Computed values

compound	space group	case	functional	remark	result
monoclinic hafnium oxide	-	Ti–F complex (Ti_Hf–F_O), oxygen site having 3 hafnium neighbours, mean distance 2.08 Å, excess of spin-up over spin-down worth 0 μB at charge +1 and 1 μB at charge 0, charge 0 relaxed to a metastable form	r²SCAN	the host also self-traps holes; such energies were too low in their lab check	E_em for hole capture at q = 0 (vertical, if radiative) 1.98 eV; vertical photoionization energy for hole emission from charge state +1 3.90 eV
ZnO (zinc oxide)	-	vacancy–Ag complex (v_O–Ag_Zn), spin magnetic moments of 1 and 0 μB in charge states +2 and +1, respectively	r²SCAN	one charge would lose its carrier to a band; such energies were too low in their lab check	vertical optical emission energy, conduction band to defect, charge +2 before capture 0.92 eV; vertical photoionization energy for hole emission from charge state +2 0.34 eV
AlN (aluminum nitride)	-	substitutional P on the N site, spin magnetic moments of 1 and 0 μB in charge states +3 and +2, respectively	DD-r2SCAN	the same atoms are lower as another defect; such values missed their lab check	vertical optical emission energy, conduction band to defect, charge +3 before capture 4.96 eV; vertical photoionization energy for hole emission from charge state +3 1.68 eV
Si (silicon)	-	S–S complex (S_Si–S_Si), spin magnetic moments of 1 and 0 μB in charge states +1 and 0, respectively	HISS	depends on the cell's size; such values missed their lab check	vertical optical emission energy, conduction band to defect, charge +1 before capture 0.08 eV; vertical absorption energy for exciting an electron from the defect at charge 0 to the conduction band 0.11 eV; E_em for hole capture at q = 0 (vertical, if radiative) 1.31 eV; vertical photoionization energy for hole emission from charge state +1 1.33 eV
rutile (titanium dioxide)	-	substitutional Rh on the Ti site, spin moment 2 μB at q = +1, 1 μB at q = 0, metastable structure at q = +1 and 0	HSE06	depends on the cell's size; such energies were too low in their lab check	vertical optical emission energy, conduction band to defect, charge +1 before capture 1.88 eV; vertical absorption energy for exciting an electron from the defect at charge 0 to the conduction band 3.30 eV
4H-silicon carbide	-	vacancy–S complex (v_Si–S_C), C_h–Si_k site pair, total magnetization 2 μ_B (q = 0) and 1 μ_B (q = -1)	HSE06	the spin is unsure; such energies were too low in their lab check	vertical optical emission energy, conduction band to defect, charge 0 before capture 0.98 eV; vertical absorption energy for exciting an electron from the defect at charge -1 to the conduction band 1.65 eV; E_em for hole capture at q = -1 (vertical, if radiative) 1.49 eV; vertical photoionization energy for hole emission from charge state 0 2.16 eV
ordered Hf0.5Zr0.5O2	Pc, No. 7	O self-interstitial, spin-polarized, total moment 0 μB at charge state +2 and 1 μB at charge state +1, not the lowest-energy structure but a metastable one at charge state +2	HISS	a lower electronic state was found; one charge is never the lowest (negative U); such values missed their lab check	vertical optical emission energy, conduction band to defect, charge +2 before capture 0.75 eV